DFT results

Calculations on an ordered monolayer of the thiol C12H23F3S (R-SH → RS* + H*, R = 12,12,12-trifluorododecyl, H* on a surface anion) on bare AlN(10-10) with r2SCAN+rVV10 on rev-vdW-DF2 geometries (remark: not checked against measurements; a small difference, which magnifies errors) yield an incremental reaction energy per added molecule (2.59 → 3.24 nm⁻², negative if exothermic) of -4.2 eV and an incremental reaction energy per added molecule (3.24 → 4.32 nm⁻², negative if exothermic) of -4.1 eV.
Calculations on the reaction CH3Cl* → CH3* + Cl* on Hf/N-terminated HfN(100) with rev-vdW-DF2 (remark: this method missed its lab check) yield a reaction barrier measured from the adsorbed reactant of 0.12 eV and an apparent activation energy relative to the gas-phase reactant of -0.46 eV.
Calculations on the Ga_Zr–V_O center in monoclinic zirconium dioxide (charge 0, spin 1/2, on the O site with 3 Zr at a mean 2.09 Å, about C1 symmetry, nucleus: Zr with 7 O at 2.06 to 2.29 Å, 3.4 Å from the atom with the most spin) with DD-PBE0 on HSE06 geometries (remark: this charge is never the stable one) yield a spin density integrated over the atom's Voronoi cell of 0.007 electrons.
With r²SCAN, we obtain for the Na_Ga defect in monoclinic gallium(III) oxide (Ga sublattice position coordinated by 6 O atoms, mean separation 2.00 Å, total spin magnetization 1 μB (charge state +1), 0 μB (charge state 0)) (remark: the spin is unsure; the host also self-traps holes; such barriers missed their lab check, and real ones can be far lower) a ΔEb for hole capture, q = 0 (classical, from potential energy curves along the configuration coordinate) of 0.06 eV.
With r²SCAN, we obtain for the recoil ejection of SiHF from the surface of Si(110), with one H on each top Si atom, then modified (added HF: 0.8 per nm²) (kick along the outward normal to the group SiHF as a whole, which has 2 Si-Si bonds to the surface and whose Si lies 1.45 Å below the highest atom, 1.25 nm² cell at 0 K) (remark: this method missed its lab check on differences between elements' cohesive energies) an energy required to fully detach neutral SiHF without re-optimisation of either fragment of 4.73 eV.
With harmonic transition-state theory on RPBE//rev-vdW-DF2, we obtain for the reaction Ru(CH2CHCHCH2)(PhEt)* → Ru(cyclo[C(CH2CH2)CHCHCHCHCH])(CH2CHCHCH2)* + H* on Ru(10-15) precovered with 1.2 PhEt per nm² (1.69 nm² cell, PhEt: ethylbenzene) (remark: an adsorbate's ring lies on the surface, and has nearly left its metal; the barrier may be too high, as the path starts above the reactants' lowest state; may be too fast, as any rise to the separated fragments isn't counted) a log10 of the forward rate coefficient in s⁻¹ at 200 °C of -4.2, a log10 of the forward rate coefficient in s⁻¹ at 300 °C of -1.4 and a log10 of the forward rate coefficient in s⁻¹ at 400 °C of 0.5.
With HSE06, we obtain for vanadium incorporated on the Zn sublattice in zincite (zinc oxide) (ground-state configuration in each charge state) (remark: not checked against measurements) a (+2/+1) charge transition level above the VBM at -1.5% hydrostatic volume change of 1.361 eV, a (+2/+1) charge transition level above the VBM at +1.5% hydrostatic volume change of 1.465 eV, an ε(+2/+1) − E_VBM at -2% biaxial (001) strain of 1.317 eV, an ε(+2/+1) − E_VBM at +2% biaxial (001) strain of 1.524 eV, a (+2/+1) charge transition level above the VBM at -1% strain under uniaxial stress along [100], most favorable defect orientation of 1.386 eV and a (+2/+1) charge transition level above the VBM at +1% strain under uniaxial stress along [100], most favorable defect orientation of 1.413 eV.
Calculations on Si₂Cl₆ on Si-precovered (8.8 nm⁻²), Si-terminated C54-TiSi₂(111) (cell cross-section 1.36 nm^2) with rev-vdW-DF2 yield a length of the longest Cl-Si bond within the adsorbed species of 2.06 angstrom and a silicon–silicon bond length in the adsorbate of 2.38 angstrom.
Calculations on the reaction Al(CH3)3* → Al(CH3)2* + CH3* on Al-terminated RuAl(100) precovered with 14.9 F per nm² (1.07 nm² cell) with optB88-vdW//rev-vdW-DF2 (remark: the same calculation in rev-vdW-DF2 missed its lab check on clean surfaces' barriers; the surface itself rearranges) yield a reaction barrier measured from the adsorbed reactant of 0.48 eV and a reverse barrier referenced to the products adsorbed separately of 1.18 eV.
Calculations on the gas-phase dissociation Sn(OH)(iPr-amd)⁻ → Sn(iPr-amd)⁻ + OH (iPr-amd: N,N'-diisopropylacetamidinato) with ωB97M-V//ωB97X-D3(BJ) (remark: not checked against measurements; the ion is at best metastable; a dipole-bound anion wouldn't show in this basis) yield a dissociation energy at 0 K of 3.75 eV.
Calculations on Zr diffusion along the coincidence interface of Cu(111) with C-terminated 3C-SiC(-1-1-1) (13:9 coincidence cell, rotation angle 13.9°, SiC strained by -1.4% and -1.4%) with RPBE (remark: the same calculation in r2SCAN missed its lab check; an idealized interface) yield a Q along [1̄01] (formation + migration) of 1.51 eV, a Q along [12̄1] (formation + migration) of 1.51 eV, an activation energy in the easiest direction minus the bulk value of 0.13 eV and an activation energy of the triple product sδD_gb minus that of bulk diffusion (easiest direction) of -1.82 eV.
With HSE06 on r2SCAN geometries, we obtain for an O atom (bonded to 1 Ga and 2 Zn at 1.80 to 1.92 Å) in amorphous Ga-Zn-O with Ga:Zn = 2:1 (undefected host, quenched structure no. 6) (remark: such values missed their lab check; a learned potential made the glass) a C_Q(¹⁷O) of 5.91 MHz.
Calculations on anion-doped polar o-Hf₀.₅Zr₀.₅O₂ with 3.12% of the anion sites occupied by N and 1.56% of the O sites vacant as charge compensation ((111) film, -2% biaxial strain, Hf₁₆Zr₁₆O₆₁N₂ SQS cell, homogeneous polarization switching via the tetragonal phase) with PBEsol (remark: the same calculation in r2SCAN+rVV10 missed its lab check; the tetragonal structure is distorted; real films switch at far lower fields) yield an ideal coercive field from the steepest point of the switching energy profile, forward of 9.7 MV/cm and an Ec,int from the path's maximum slope, backward direction of 6.5 MV/cm.
With r2SCAN on HSE06 geometries, we obtain for Cd on Ga's site next to Mg on Ga's site in wurtzite GaN [P63mc] (charge 0, spin 1, about Cs symmetry, nucleus: Cd with 4 N at 2.12 to 2.21 Å, part of the defect, 2.21 Å from the atom with the most spin) (remark: the isotropic part lacks core polarization) a ¹¹¹Cd isotropic hyperfine coupling constant of 293 MHz and an axial hyperfine parameter b of ¹¹¹Cd (defined by A∥ = a + 2b) of 15.5 MHz.
With DD-r2SCAN, we obtain for the Bi_B defect in cubic boron arsenide (ground-state configuration in each charge state) (remark: not checked against measurements) a relaxation volume for q = +2, EF at the VBM of 29.0 Å^3, a relaxation volume (charge state +2, electron reservoir at the CBM) of 26.9 Å^3, a sensitivity of the defect formation energy to biaxial tensile strain in the (001) plane, charge state +2, electron chemical potential at the VBM of -404 meV/% and a formation energy change per unit tensile strain under [110] uniaxial stress, q = +2, EF at the valence band maximum of -199 meV/%.
With harmonic transition-state theory on rev-vdW-DF2, we obtain for H loss from SiH₂Cl₂* to give SiHCl₂* and H* on the Si-terminated (110) facet of Mo₃Si already carrying 7.4 Br adatoms per nm² (cell cross-section 1.35 nm^2) (remark: this method missed its lab check on clean surfaces' barriers; an adsorbed state may be short-lived; the saddle has no imaginary mode on a rigid slab; the layer rearranges into a higher form than its reference, and a lower one may exist) a log10 kb (s⁻¹ per site, unit coverages) at 300 °C of 11.4.